DFT results

Formula	Theory	Result
substitutional B on Si site 2 (1 Ti and 4 Si neighbors) in layer 1 of the a-Ti₀.₃₃Si₀.₆₇/Si interface (sample 3)	PET-MAD (a learned potential, unrelaxed)	energy change on segregation from the bulk -0.179 eV
O→O hop of P across Ge_Si (Ge for Si⁴⁺) in a-SiO₂ (model D, site 128, θ(Si–O–Si) = 150°, 133°)	PET-MAD (a learned potential)	defect formation energy relative to the atom in c-Si 3.44 eV; activation energy for migration 0.801 eV
the insertion of SiBrI into H3Ge-NH2	MP2 (Psi4)	complex binding energy 111.78 kJ/mol; energy of the insertion transition state relative to the free reactants -27.23 kJ/mol; ΔE_r -232.75 kJ/mol
Σ9(221) Cu with S_Cu at the loose GB site (cell ×2)	PET-MAD (a learned potential)	segregation energy normalized by the number of defects -0.41 eV; grain boundary energy per unit area 0.705 J m⁻²; grain boundary expansion 0.603 Å
Al_Si defect at film site 5 of Si/a-Ti₀.₆₂Si₀.₃₈ interface sample 1 (coordination environment: 6 Ti, 2 Si)	HSE06 + SOC	energy change on segregation from the bulk -1.04 eV; shift in the Schottky barrier for electrons 0.0414 eV
a Σ3(112) grain boundary in Mo with S for its tight atom	r2SCAN (CP2K, on a learned potential's structure)	specific resistance AR 1.395 fΩ m²
Li migration along P–Si⁴⁺–O (P substituting for O) in amorphous SiO₂ (model E, around site 31, Si–O–Si angles 120° and 120°)	PET-MAD (a learned potential)	hop reaction energy (E_FS − E_IS) 0.228 eV; activation energy for migration 0.306 eV
O-covered Rh(111) prepared by dosing 30 L of O₂ at 200 K	PET-MAD (a learned potential)	adsorption energy of the last O atoms added -1.16 eV; average adsorption energy E_ads per oxygen adatom -2.27 eV
Σ7(123) grain boundary in Ir, second form	PET-MAD (a learned potential)	grain boundary energy per unit area 1.73 J m⁻²; grain boundary expansion 0.388 Å
H₃Sn–I bond insertion by GaF	OrbMol (a learned potential, on PBE0 structures)	complex binding energy 31.96 kJ/mol; energy of the insertion transition state relative to the free reactants 63.21 kJ/mol; ΔE_r 16.29 kJ/mol
Σ7 twist (0001) grain boundary in Ru with O in hole 1, in a 2-fold cell	PET-MAD (a learned potential)	segregation energy normalized by the number of defects -1.13 eV; grain boundary expansion 0.171 Å
Sb_Si at the a-Ti₀.₃₃Si₀.₆₇/Si contact (plane 1, site 1, 4 Si neighbours, sample 2)	PET-MAD (a learned potential, unrelaxed)	energy change on segregation from the bulk -0.414 eV
Σ = 19 (331) cobalt grain boundary with a substitutional fluorine solute on the expanded site	r2SCAN meta-GGA	segregation energy normalized by the number of defects -2.34 eV; grain boundary energy per unit area -1.44 J m⁻²; grain boundary expansion 0.925 Å; specific resistance AR 1.528 fΩ m²
O adsorbed on monolayer Ru on Pt(111) after exposure to 30 L of O₂ at 200 K	the mean of r2SCAN and BEEF-vdW	adsorption energy of the last O atoms added -2.01 eV; average adsorption energy E_ads per oxygen adatom -2.54 eV
P-on-Ge defect in atomic layer 2 (site 3, next to 1 Ge and 3 Si atoms) of the Si₀.₅Ge₀.₅/amorphous Ti₀.₃₃(Si,Ge)0.67 junction, sample 3	r2SCAN (our DFT code, on VASP's structure)	energy change on segregation from the bulk -0.701 eV; shift in the Schottky barrier for electrons -0.580 eV
P_Si at the a-Ti₀.₅₀Si₀.₅₀/Si contact (plane 5, site 1, 4 Si neighbours, sample 14)	a tunnelling model on r2SCAN (VASP, relaxed)	log10 of the specific contact resistivity in Ω·cm² -9.57
(101̄1) grain boundary in ruthenium with carbon filling interstice 3 and sulfur replacing the host atom at the open site	PET-MAD (a learned potential)	segregation energy normalized by the number of defects -0.234 eV; grain boundary energy per unit area -0.17 J m⁻²; grain boundary expansion 1.91 Å
Se for Si in plane 1 (site 2, with 4 Ti and 3 Si as neighbours) at a contact of amorphous Ti0.50Si0.50 on Si, sample 14	PET-MAD (a learned potential, unrelaxed)	energy change on segregation from the bulk -1.19 eV
sample 1 of the interface between amorphous Ti₀.₆₂(Si,Ge)0.38 and the underlying Si₀.₅Ge₀.₅ with S-for-Ge substitution in the film (site 10, adjacent to 8 Ti and 1 Si)	r2SCAN (VASP, relaxed)	energy change on segregation from the bulk -3.17 eV; shift in the Schottky barrier for electrons 0.0175 eV; extra volume due to the impurity atom -3.37 Å^3
O adlayer on a monolayer Re film on W(110) under an imposed strain of +0.7%	the mean of r2SCAN and BEEF-vdW	O adsorption energy at 1/4 ML coverage -3.49 eV; O adsorption energy (θ = 1/4 → 1/2 ML) -3.18 eV; E_ads(O) from 1/2 to 1 ML -2.71 eV; ΔΦ at 1/4 ML 0.22 eV; perpendicular O–substrate stretch at θ = 1/4 ML 495 cm-1; energy cost of switching the first and second atomic layers with O on the surface -0.13 eV per atom
a Σ13(510) grain boundary in W with B in hole 1 and C in hole 2	PET-MAD (a learned potential)	segregation energy normalized by the number of defects -3.18 eV; grain boundary energy per unit area -1.75 J m⁻²; grain boundary expansion 0.538 Å
In-on-Ge defect in atomic layer 2 (site 3, next to 2 Ge and 2 Si atoms) of the Si₀.₅Ge₀.₅/amorphous Ti₀.₅₀(Si,Ge)0.50 junction, sample 1	r2SCAN (our DFT code, unrelaxed)	energy change on segregation from the bulk -0.849 eV; shift in the Schottky barrier for electrons 0.421 eV
O/Pt(111) at +2% strain after exposure to 1000 L of O₂ at 250 K	kinetic Monte Carlo on BEEF-vdW (Quantum ESPRESSO, lattice side: 17, runs: 4)	Θ(O) 0.28 ML
In for Si in plane 3 (site 4, with 1 Ti and 4 Si as neighbours) at a contact of amorphous Ti0.50Si0.50 on Si, sample 11	r2SCAN (VASP, relaxed, spin orbit: False)	energy change on segregation from the bulk -1.06 eV; shift in the Schottky barrier for electrons 0.123 eV; extra volume due to the impurity atom -0.487 Å^3